Computed values

Q: What does DFT (PBEsol) give for sulfur replacing arsenic in Ga4PAs2Sb (P-4m2) (on 1 of 8 sublattice sites) (remark: doubtful)?
A: The energy of substitution is 0.15 eV.

Q: What does DFT (r2SCAN) give for aluminum replacing boron in Ir2BaBP (I4mm) (on 1 of 5 sublattice sites)?
A: The energy of substitution is -0.31 eV.

Task: estimate the hybrid DFT (HSE06) result for gallium replacing tellurium in Cs2TeO3 (caesium tellurite) (P3) (on 1 of 6 sublattice sites) (remark: doubtful: it includes the strain energy of another functional's geometry).
Answer: energy of substitution 1.92 eV

Task: estimate the DFT (PBEsol) result for europium replacing potassium in TlKCl2 (R3m) (on 1 of 7 sublattice sites).
Answer: energy of substitution -0.39 eV

Task: estimate the DFT (PBEsol) result for oxygen replacing carbon in niobium gallium carbide MAX phase (on 1 of 8 sublattice sites).
Answer: energy of substitution -1.23 eV

Task: estimate the DFT (PBEsol) result for iron replacing indium (site 3 of 4) in In4NP2As (P1) (on 1 of 16 sublattice sites).
Answer: energy of substitution 1.68 eV

Task: estimate the r2SCAN+SOC result for bismuth replacing tellurium in Ag5PO4Te (P4/nmm) (on 1 of 4 sublattice sites).
Answer: energy of substitution 1.05 eV

Task: estimate the DFT (PBEsol) result for tin replacing magnesium in MgCN2 (magnesium carbodiimide) (R-3m) (on 1 of 8 sublattice sites).
Answer: energy of substitution 4.15 eV

Q: What does DFT-LDA give for barium replacing lanthanum in orthorhombic lanthanum orthotantalate (on 1 of 4 sublattice sites) (remark: doubtful: it includes the strain energy of another functional's geometry)?
A: The energy of substitution is 3.91 eV.

Task: estimate the DFT (PBEsol) result for aluminum replacing gallium in Ga6PdPtBa2 (R-3m) (on 1 of 18 sublattice sites).
Answer: energy of substitution -0.04 eV

Task: estimate the PET-OMAD-S (machine-learned potential) result for Ga substituting for Sn (next to 4 Ge) in Si3Ge2Sn (Cm) (1 in 6).
Answer: energy of substitution -0.29 eV

Task: estimate the DFT (PBEsol) result for hafnium replacing strontium in YSr4Se5 (I4/m) (on 1 of 16 sublattice sites).
Answer: energy of substitution 3.11 eV

Task: estimate the DFT (PBEsol) result for lead replacing phosphorus (site 1 of 2) in CaP (calcium monophosphide) (P-62m) (on 1 of 18 sublattice sites).
Answer: energy of substitution 2.45 eV

Task: estimate the DFT (PBEsol) result for As substituting for Sn in Ti2NbSn (Fm-3m) (1 in 8).
Answer: energy of substitution -0.26 eV

Task: estimate the DFT (r2SCAN) result for hafnium replacing zirconium in PdIr2Zr (P4/mmm) (on 1 of 8 sublattice sites).
Answer: energy of substitution -0.16 eV

Q: What does DFT (r2SCAN) give for antimony replacing phosphorus in InBaP (Pnma) (on 1 of 8 sublattice sites)?
A: The energy of substitution is 0.34 eV.

Q: What does SG4 give for iodine replacing bromine (4-fold site) in RbBr2Cl (P-1) (on 1 of 12 sublattice sites)?
A: The energy of substitution is -0.14 eV.

Q: What does PET-MAD-S 1.6 (machine-learned potential) give for In substituting for Al in Ti3AlB4 (Pmmm) (1 in 4)?
A: The energy of substitution is 0.95 eV.

Q: What does AM05 give for sulfur replacing nitrogen (site 5 of 6) in WBaN3 (P1) (on 1 of 18 sublattice sites) (remark: doubtful: it includes the strain energy of another functional's geometry)?
A: The energy of substitution is 0.52 eV.

Task: estimate the r2SCAN+SOC result for indium replacing germanium (next to 3 Ge and 1 Sn) in Sn3Ge2 (Cm) (on 1 of 12 sublattice sites) (remark: doubtful: it includes the strain energy of another functional's geometry).
Answer: energy of substitution -0.17 eV

Task: estimate the SevenNet-0 (machine-learned potential) result for Zr substituting for Y in Mg5La2Y (C2/m) (1 in 4).
Answer: energy of substitution 0.78 eV

Task: estimate the hybrid DFT (HSE06) result for fluorine replacing oxygen (site 2 of 3) in BaO6Cl2 (Fdd2) (on 1 of 24 sublattice sites).
Answer: energy of substitution -1.26 eV

Q: What does hybrid DFT (HSE06) give for tellurium replacing selenium (site 2 of 3) in Pb7S4Se3 (P1) (on 1 of 6 sublattice sites) (remark: doubtful: it includes the strain energy of another functional's geometry)?
A: The energy of substitution is 0.70 eV.

Q: What does PET-OMat-S (machine-learned potential) give for Ge substituting for Si in CaLa2Si2 (P4/mbm) (1 in 12)?
A: The energy of substitution is -0.29 eV.

Q: What does DFT (r2SCAN) give for W substituting for Mo in Ta7Mo (P4/mmm) (1 in 4)?
A: The energy of substitution is 0.12 eV.

Q: What does optB86b-vdW give for Sr substituting for Ca in CaYS2 (P63/mmc) (1 in 8) (remark: doubtful: it includes the strain energy of another functional's geometry)?
A: The energy of substitution is 0.08 eV.

Q: What does DFT (r2SCAN) give for Br substituting for N in zinc-blende GaN (F-43m) (1 in 16)?
A: The energy of substitution is 5.74 eV.

Task: estimate the DFT (PBEsol) result for Hg substituting for Al (next to 9 Al and 3 Mo) in MoAl5 (R-3c) (1 in 40).
Answer: energy of substitution 0.91 eV

Q: What does hybrid DFT (HSE06) give for boron replacing carbon (site 2 of 2) in β-niobium hemicarbide (on 1 of 9 sublattice sites)?
A: The energy of substitution is 0.99 eV.

Task: estimate the rVV10 result for Mn substituting for Ti in 1T-TiSe2 (P-3m1) (1 in 9).
Answer: energy of substitution 2.10 eV

Q: What does vdW-DF3-opt1 give for titanium replacing indium in L12 InPt3 (on 1 of 8 sublattice sites) (remark: doubtful: it includes the strain energy of another functional's geometry)?
A: The energy of substitution is -2.48 eV.

Q: What does DFT (PBEsol) give for silver replacing nickel (5-fold site) in Ni3PtLa2As4 (C222) (on 1 of 9 sublattice sites)?
A: The energy of substitution is 1.38 eV.